First-principles data

Within B3LYP-D4/C-PCM with no outer waters, the [Co(C$_2$H$_3$O$_2$)(H$_2$O)$_5$]2+ cation in aqueous media (octahedral, singlet, ligand bound by 1 carboxyl O; ligand, in any protonation state: acetate) is found to have a Co–O(carboxyl) distance of 1.874 angstrom, a minimum Co–O(H2O) bond distance of 1.901 angstrom and a longest Co–water bond distance of 1.947 angstrom.